Calculated properties

[r²SCAN] C_N point defect near the interface of a coherent Al0.25Ga0.75N epilayer on GaN(0001), 4.2 Å inside GaN from interface 1, Al0.25Ga0.75N/GaN on the (0001) Ga face (remark: one site in one model; shallow levels aren't counted): stable charge with the Fermi level at the VBM of GaN = 0.00 e, stable charge with the Fermi level at the CBM of GaN = -1 e
[r²SCAN] antipolar Pbca-ZrO2 with 6.25% of the host cations replaced by neodymium and 1.56% of the oxygen sites left vacant to compensate, Zr30Nd2O63 SQS supercell, one configuration, matched to the polar phase's (111) plane at +2% biaxial strain, own lowest-energy orientation (remark: not checked against measurements): shortest edge of the pseudocubic cell = 5.125 Å, middle edge of the pseudocubic cell = 5.170 Å, longest edge of the pseudocubic cell = 5.330 Å
[HISS] germanium vacancy close to the interface between SiO2 and Si0.75Ge0.25(110) strained to the Si lattice constant, d = 2.6 Å from interface 2 into Si0.75Ge0.25, NN: 4 Si (remark: one site in one model; includes a wider rearrangement of the stack; the defect moves or rebonds away from this site; not converged with the cell's size; the same calculation in HSE06 missed its lab check): transition level above valence band of Si0.75Ge0.25 (0/-1) = 0.92 eV
[B2GP-PLYP-D3(BJ)//ωB97X-D3(BJ)] gas-phase dissociative electron attachment e⁻ + SeMe(OtBu) → SeMe + OtBu⁻ (remark: not checked against measurements): thermochemical threshold energy at 0 K = 0.49 eV
[optB86b-vdW] AbbA BaC-stacked ZrSSe/GaSe heterobilayer with ZrSSe on top, ordered S-Zr-Se from the bottom, stacking sequence read from the bottom up, capital letters denote anions, lattice-matched by strain (remark: not checked against measurements): electrostatic potential step (vacuum above minus below) = -109.2 mV, interlayer shear mode of rigid layers = 12.2 cm-1, interlayer breathing mode of rigid layers = 29.7 cm-1
[r2SCAN+rVV10] hydroxylated (101) face of α-cristobalite SiO2 with 4.9 OH nm⁻² present as single silanols, band of the Si-O stretch of OH bonded to Si (mixed with the motion of the slab's own bonds; the highest in wavenumber of 3 such; one mode per cell) at the reacting site after the step O-H* + SiPh(OMe)3 → O-SiPh(OMe)2* + MeOH, computational cell 1.6 nm² in area (remark: such values missed their lab check in r2SCAN+rVV10; the product may have lower forms): harmonic wavenumber = 1008 cm-1, harmonic wavenumber with D in place of H = 975 cm-1
[r2SCAN+rVV10//rev-vdW-DF2] HCOOH* → HCO* + OH* on C6H6-precovered Mo(110) (1.7 C6H6/nm²), slab area 1.75 × 10⁻¹⁴ cm² per cell (remark: the same calculation in rev-vdW-DF2 missed its lab check on clean surfaces' barriers; the clean surface's cell may differ in width): energy of the transition state less that on the clean surface, both relative to the gas = -0.09 eV
[HSE] diamond cubic Si (Fd-3m), Pt on Si's site next to Zn on Si's site, charge -1, spin 1/2, about Cs symmetry, nucleus: Si with 3 Si at 2.33 to 2.35 Å and 1 Zn at 2.35 Å, 3.9 Å from the atom with the most spin (remark: sensitive to the k-mesh; rough, as it's sensitive to the k-mesh; the isotropic part lacks core polarization): isotropic ²⁹Si hyperfine coupling a = -55.4 MHz, axial ²⁹Si hyperfine coupling b (A∥ = a + 2b) = -7.76 MHz
[r2SCAN on HSE06 geometries] β-Ga2O3 (C2/m), Cl on O's site next to Zn on Ga's site, charge +1, spin 1/2, on the Ga site with 4 O at a mean 1.84 Å and the O site with 3 Ga at a mean 1.91 Å, about C1 symmetry, nucleus: Ga with 6 O at 1.92 to 2.08 Å, 2.01 Å from the atom with the most spin: quadrupole coupling eQVzz/h of ⁶⁹Ga = 10.2 MHz, net spin on the atom (in its Voronoi cell) = -0.005 electrons
[r2SCAN on HSE06 geometries] bixbyite indium(III) oxide, substitutional beryllium impurity at the indium site, charge +1, spin 1, on the In site with 6 O at a mean 2.19 Å, about C1 symmetry, nucleus: In with 6 O at 2.11 to 2.25 Å, 2.25 Å from the atom with the most spin (remark: a lower, rearranged state exists; the isotropic part lacks core polarization): isotropic ¹¹⁵In hyperfine coupling a = -31.5 MHz, axial ¹¹⁵In hyperfine coupling b (A∥ = a + 2b) = -1.18 MHz
[HSE] 3C-gallium phosphide, gallium-on-phosphorus antisite defect, charge +1, spin 3/2, about Td symmetry, nucleus: Ga with 4 Ga at 2.54 to 2.56 Å, part of the defect and with the most spin (remark: the ground state is unsure; the isotropic part lacks core polarization): principal ⁶⁹Ga hyperfine value (smallest in size) = -130 MHz, principal ⁶⁹Ga hyperfine value (middle in size) = -130 MHz, principal ⁶⁹Ga hyperfine value (largest in size) = -130 MHz
[RPBE//r2SCAN+rVV10] chlorinated α-Al2O3(0001) with terminal Cl at 5.1 nm⁻² and bridging OH at 5.1 nm⁻², reaction O-H* + ZnEt2 → O-ZnEt* + C2H6 (first ligand exchange), slab model with a 1.37 nm² lateral cell (remark: not checked against measurements): adsorption energy before reaction (negative if bound) = 0.91 eV, reaction energy (from the separated reactants to the separated products) = -0.23 eV, reaction energy (from the separated reactants to the separated products, at the best site found) = -0.66 eV, reaction energy (from the separated reactants to the adsorbed products, before desorption) = -0.10 eV, desorption energy of the gaseous product = -0.13 eV
[GGA-PBEsol] Co adatom on Zn(0001) (remark: the same calculation in r2SCAN+rVV10 missed its lab check on barriers; the adatom is metastable, as it's lower once it enters or rearranges the surface; functionals disagree on its spin): hopping diffusion barrier in the easiest direction = 0.222 eV, barrier for exchange with a surface atom = 0.624 eV
[r2SCAN-D4/SMD//B3LYP-D4] the aqueous cleavage of the Si-O bond of SiF3-OH by water (helped by H3PO4), 3 further explicit waters, etchant at 1 mol/L, associative path (remark: this method missed its lab check): Gibbs energy of the fourth transition state relative to the separated reactants (Si-O breaks, 25 °C) = 24.3 kJ/mol, Gibbs energy of the product complex relative to the separated reactants (25 °C) = 0.9 kJ/mol
[ωB97X-D3(BJ)] the product complex of the gas-phase ligand exchange Sn(C2H5)Cl3 + Zn(C2H5)2 → Sn(C2H5)2Cl2 + Zn(C2H5)Cl, singlet: Zn-Cl distance (bond that the reaction forms) = 2.20 Å, Zn-Cl Mayer bond order (bond that the reaction forms) = 0.76
[HSE06 on r2SCAN geometries] amorphous InGaZnO_x (In/Ga/Zn molar ratio 4/1/1), In atom (bonded to 6 O; 3.59 Å from the defect) at an O vacancy holding one H (charge -1; as H on metal; the missing O was bonded to 3 In and 1 Zn; nearest metals In at 1.9 Å, Zn at 2.2 Å, In at 2.3 Å, In at 2.5 Å and Ga at 3.2 Å) (remark: such values missed their lab check, which had only other elements; a learned potential made the glass; it may ionize in a larger cell; metals trap two of the electrons, and in HSE06 such forms are almost never as stable as charge +1): quadrupole coupling C_Q of ¹¹⁵In = 205 MHz
[HSE06 ΔSCF on r2SCAN+rVV10 geometries] bare m-HfO2(001) surface, surface Hf atom (bonded to 5 O, and to 2 F of the adsorbate; 0.8 Å below the adsorbate-free surface's top heavy atom) beside intact adsorbed WF6, at a coverage of 0.95/nm² (remark: its lab check passed, but had no case like this; the surface is metastable, as it has a lower form; at best metastable, as a reacted form is lower; a bond of the surface opens; less sure for a transition metal in a compound): core-level Hf 4f7/2 binding-energy shift (relative to the substrate's own line) = 0.30 eV
[HSE] alpha-niobium dioxide (I41/a), substitutional selenium impurity at the oxygen site, 16f Wyckoff site, 3 Nb neighbours, mean distance 2.04 Å (remark: this charge state isn't settled): distance from the Se atom to its nearest neighbour, Nb (charge +2) = 2.40 Å, displacement of the Se atom from the lattice site (charge +2) = 0.12 Å, distance from the Se atom to its nearest neighbour, Nb (charge 0) = 2.41 Å, displacement of the Se atom from the lattice site (charge 0) = 0.12 Å
[harmonic transition-state theory on optB88-vdW//rev-vdW-DF2] the reaction Si3H8* → SiH3SiHSiH3* + H* on Si-terminated tetragonal WSi2(112) precovered with 4.8 CH3 per nm², 1.24 nm² cell (remark: the same calculation in rev-vdW-DF2 missed its lab check on clean surfaces' barriers; the layer rearranges into a higher form than its reference, and a lower one may exist; the barrier may be too high, as the path starts above the reactants' lowest state; the surface itself rearranges): log10 of the backward rate constant in s⁻¹ (300 °C, per site at unit coverages) = 3.0
[r²SCAN] bixbyite yttria, hydrogen in an interstitial position next to a missing oxygen atom, charge +1, C1 symmetry, local vibrational mode: the 3rd highest of 3 (remark: the H fills the vacancy): harmonic wavenumber = 854 cm-1
[r²SCAN] amorphous InGaZnO_x (In/Ga/Zn molar ratio 4/2/3), In atom (neighbours O at 2.07, 2.12, 2.19, 2.26 and 2.37 Å; H at 2.06 Å; nearest metal Ga at 3.16 Å; 2.06 Å from the defect) at an O vacancy with one H 2.8 Å away (charge 0; as H on metal; the missing O was bonded to 2 In and 1 Ga; the metals nearest to the vacant site are Ga at 1.8 Å, Ga at 2.3 Å, In at 2.4 Å, Zn at 2.5 Å and In at 2.9 Å) (remark: not checked against measurements; a learned potential made the glass; it may ionize in a larger cell; this method's Ga and In couplings were 30 to 70% too small in two measured radicals; the isotropic part lacks core polarization; this form is never the stable one in HSE06): isotropic ¹¹⁵In hyperfine coupling = 124 MHz, principal ¹¹⁵In hyperfine value (smallest in size) = 112 MHz, principal ¹¹⁵In hyperfine value (middle in size) = 115 MHz, principal ¹¹⁵In hyperfine value (largest in size) = 144 MHz
[r2SCAN+rVV10] bilayer of GaSe-type GaInS2 (S-In-Ga-S from the bottom) on HfSe2 in AbC AbbA stacking, stacking sequence read from the bottom up, capital letters denote anions, lattice-matched by strain (remark: not checked against measurements): interlayer spacing between the facing atomic planes = 3.081 Å, electrostatic potential step (vacuum above minus below) = 380.0 mV, interlayer shear mode of rigid layers = 14.8 cm-1, interlayer breathing mode of rigid layers = 27.2 cm-1, electron transfer from the lower layer to the upper = 0.61 ×10¹² cm⁻²
[harmonic transition-state theory on rev-vdW-DF2] reaction Co(cyclo[CCHCHCHCH])* → Co* + cyclo[CCHCHCHCH]* on Co/Si-terminated CoSi2(110) (remark: this method missed its lab check on barriers; the saddle has no imaginary mode on a rigid slab): log10 of the forward rate constant in s⁻¹ (200 °C) = 6.7, log10 of the forward rate constant in s⁻¹ (300 °C) = 7.8, log10 of the forward rate constant in s⁻¹ (400 °C) = 8.5, log10 of the backward rate constant in s⁻¹ (300 °C, per site at unit coverages) = 5.4
[HSEsol] rhombohedral perovskite LAO, hydrogen in an interstitial position next to a substitutional strontium impurity at the lanthanum site, lowest formation energy configuration for each q (remark: rough, as the host's stress is far from linear; depends on the cell's size; not checked against measurements): lowest principal value of the elastic dipole (positive if it expands the crystal) (charge 0) = -8.3 eV, middle principal value of the elastic dipole (positive if it expands the crystal) (charge 0) = 1.8 eV, highest principal value of the elastic dipole (positive if it expands the crystal) (charge 0) = 18.4 eV
[r2SCAN+rVV10] terbium-doped tetragonal HfO2 (space group P42/nmc) with Tb on 6.25% of its cation sites and compensating vacancies on 1.56% of its O sites, fully relaxed, single Hf30Tb2O63 SQS: effective coordination number of Tb = 7.8, mean bond length of Tb = 2.332 Å, effective coordination number of Hf = 6.7, mean bond length of Hf = 2.141 Å, effective coordination number of O = 3.4, mean bond length of O = 2.151 Å
[PW6B95-D3(BJ)//ωB97X-D3(BJ)] the gas-phase protolysis Pt(CH3O)2F4 + CH3OH → Pt(CH3O)3F3 + HF (remark: the same calculation in ωB97M-V missed its lab check on activation energies; strong spin-orbit coupling is left out): activation enthalpy at 298 K (from separated reactants, triplet path) = 54.6 kJ/mol
[HSE06 (partly with r2SCAN force constants) + T-matrix] 3C-silicon carbide (F-43m), nickel in an interstitial position, charge state q = 0 (remark: not checked against measurements): lowest resonant phonon-scattering frequency (sharp or broad, from the scattering phase shifts) = 4.9 THz
[HSE] disilicon dinitride oxide (Cmc21), oxygen-on-nitrogen antisite defect next to a nitrogen-on-oxygen antisite defect, charge +1, spin 1/2, about C1 symmetry, nucleus: O with 3 Si at 1.77 to 1.79 Å, part of the defect, 2.86 Å from the atom with the most spin: principal ¹⁷O hyperfine value (smallest in size) = 3.02 MHz, principal ¹⁷O hyperfine value (middle in size) = 3.29 MHz, principal ¹⁷O hyperfine value (largest in size) = 3.42 MHz, core-polarization part of the isotropic ¹⁷O hyperfine coupling = -0.20 MHz
[RPBE on r2SCAN geometries] dinickel silicide (Pnma), vacancy-mediated migration of palladium, substitutional on the Ni site, paired with a Ni vacancy, b < a < c setting, chemical potentials limited by the elemental phases or spontaneous vacancy formation, competing compounds neglected (remark: the same calculation in r2SCAN missed its lab check; diffusion in real samples may be far faster): activation energy of diffusion with equilibrium vacancies (Ni-rich) = 2.23 eV, activation energy of diffusion with equilibrium vacancies (Si-rich) = 1.46 eV
[rev-vdW-DF2] atomic I adsorbed on Al-terminated RuAl(100) precovered with 5.6 I per nm², slab area 1.07 × 10⁻¹⁴ cm² per cell (remark: this method missed its lab check on clean surfaces): adsorption energy (negative if bound) = -2.43 eV, change in adsorption energy from the clean surface (positive if weaker) = 0.69 eV
[r2SCAN+rVV10//rev-vdW-DF2] the reaction Ti(CH3)Cl3* → Ti(CH3)Cl2* + Cl* on Si/Ti-terminated Ti5Si3(0001) (remark: this method puts whole depositions too far uphill; run without spin, with rev-vdW-DF2's change with spin added; the program warned about an electronic state): reaction energy (each species adsorbed separately) = -1.98 eV
[PBE0-D3(BJ)/SMD//B3LYP-D4] the aqueous cleavage of the Ti-O bond of Ti(OH)3-OTi(OH)3 (a cluster model of TiO2) by water, 4 further explicit waters, in pure water, hydrolysis (remark: this method missed its lab check; the metal has fewer neighbors than in many solids, so may react far more easily than its film; the metal may hold too few waters; ωB97M-V's barriers on metals are below measured ones; forms with a further bridge, which can be much lower, were left out): Gibbs energy barrier at 25 °C (largest rise from the reactants or any minimum reached first) = 56.7 kJ/mol, log10 of the Eyring rate per bond in s⁻¹ (25 °C, in pure water) = 2.9